Computed values

PBEsol run on AgScPt2Ga2 (P-3m1) finished: theoretical band-gap energy = 0.00 eV
PET-MAD-S 1.6 (machine-learned potential) run on Ba4SSe3 (R-3m) finished: cell volume per atom = 35.6 Å³ per atom
HSE06 run on orthorhombic PtCu3Al (Imm2) finished: heat of formation = -0.41 eV/atom
PET-OMat-S (machine-learned potential) run on rhombohedral In5Ga2PSb6 (R3m) (remark: without LO-TO splitting) finished: top zone-centre optical mode = 308 1/cm
r²SCAN run on TaRu3O8 (R-3) finished: heat of formation = -1.55 eV/atom
r²SCAN run on hexagonal KPbGeO3F (P-6m2) finished: cell volume per atom = 19.4 Å³ per atom
r²SCAN run on V5Ge (Cmmm), +1.5% biaxial strain in the (100) plane finished: unit cell dimension a = 4.061 angstrom, length of lattice vector b = 12.51 angstrom, lattice parameter c = 3.193 angstrom, density = 6.704 g cm⁻³, average nearest-neighbor distance = 2.574 angstrom, shortest V nearest-neighbour distance = 2.562 angstrom
PBEsol run on trigonal ZnIrF6 (P-31c) finished: elastic modulus C13 = 36.11 GPa, elastic modulus C33 = 90.05 GPa, elastic modulus C44 = 35.18 GPa, max. atomic spin moment m_s = 0.546 Bohr magnetons, ν_H = 0.266, longitudinal sound velocity v_l (polycrystalline) = 3.465 km/s
SevenNet-l3i5 (machine-learned potential) run on orthorhombic FePtNi (Amm2) (remark: doubtful: it relaxed to a cell whose proportions differ from the given one's by over 8%; without LO-TO splitting) finished: top zone-centre optical mode = 262 1/cm
MACE-MPA-0 (machine-learned potential) run on rhombohedral AlB4Sb3As2 (R3m) finished: cell volume per atom = 18.2 Å³ per atom
r2SCAN-L run on tetragonal CsRbNbCl4Br2 (I-4m2), uniaxially strained by +1.5% along [001] finished: density of states N(E) averaged over approximately E_F ± 0.2 eV = 1.272 states/eV per atom
MACE-MPA-0 (machine-learned potential) run on cubic chromium monocarbide (Fm-3m), (001) biaxial strain, ε = -2% finished: cell volume per atom = 7.9 Å³ per atom
PBEsol run on tetragonal Ni5Co2Sn (I4/mmm), at 5 GPa finished: total magnetic moment per atom = 0.62 Bohr magnetons per atom
r2SCAN+rVV10 run on trigonal Sn3Ge2Si3 (P3m1), at 1 GPa finished: theoretical band-gap energy = 0.00 eV
HSE06+D3 run on triclinic Ge20H46N2O2Zn2 (P-1) finished: theoretical band-gap energy = 3.85 eV
TM run on delta-Pd2Al3 finished: heat of formation = -0.68 eV/atom
MACE-MPA-0 (machine-learned potential) run on WIr2Co (Cmcm) finished: Voigt–Reuss–Hill shear modulus = 189.5 GPa, Young's modulus (Voigt–Reuss–Hill average) = 484.8 GPa, ν_H = 0.279, longitudinal sound velocity v_l (polycrystalline) = 5.715 km/s, polycrystalline transverse sound velocity = 3.164 km/s, Θ_D (elastic) = 438.0 K
HSE06 run on orthorhombic NaKMg2BiSb (Aem2) finished: theoretical direct band gap = 1.119 eV
HSE12s run on orthorhombic Sc6IrCo5 (Cmmm), uniaxially strained by +1.5% along [001] finished: density of states N(E) averaged over approximately E_F ± 0.4 eV = 0.400 states/eV per atom, near-E_F spin polarization = -11.28 %, max. atomic spin moment m_s = 1.598 Bohr magnetons
HSE06 run on SrAg2GeS2Se2 (P21212) finished: theoretical band-gap energy = 1.24 eV
r2SCAN+D3(BJ)-ATM run on triclinic C7H6FN3O4S2 (P1) finished: heat of formation = -0.44 eV/atom
r²SCAN run on orthorhombic nickel digermanide (Cmce), (010) biaxial strain, ε = -1% finished: cell volume per atom = 14.6 Å³ per atom
LDA run on tetragonal CdFeRh4Al2 (P4/mmm) finished: density of states N(E) averaged over approximately E_F ± 0.2 eV = 0.279 states/eV per atom, near-E_F spin polarization = -24.74 %, max. atomic spin moment m_s = 3.111 Bohr magnetons
SOGGA run on Y5ScFe2O2 (Amm2) (remark: doubtful: the run may have ended in a false, metastable or unconverged electronic or spin state) finished: total magnetic moment per atom = 0.01 Bohr magnetons per atom
r²SCAN run on USn (R-3m), +2.4% uniaxial strain along [0001], other dimensions held finished: total magnetic moment per atom = 1.19 Bohr magnetons per atom
HSE06+D3 run on monoclinic C7H4Cl2O (P2_1), (001) biaxial strain, ε = -3% finished: theoretical direct band gap = 3.771 eV, strain-induced change in total energy = 1.148 meV per atom, mean biaxial stress (tension positive) = -0.385 GPa
r²SCAN run on monoclinic Zn3SeTe2 (Cc) finished: directional harmonic mean hole mass ⟨1/m_h*⟩⁻¹ = 0.246 m_e
PBEsol run on ilmenite cadmium metastannate finished: cell volume per atom = 13.1 Å³ per atom
PBEsol run on tetragonal Fe3Co4 (I4/mmm) finished: cell volume per atom = 10.9 Å³ per atom
PBEsol run on Cd2ZnS2Se (P3m1), at 3 GPa finished: cell volume per atom = 22.8 Å³ per atom
HSE06 run on AuAs3O8 (C2/m) finished: theoretical band-gap energy = 1.83 eV
vdW-DF run on oxide argyrodite Li6PO5Br finished: cell volume per atom = 11.8 Å³ per atom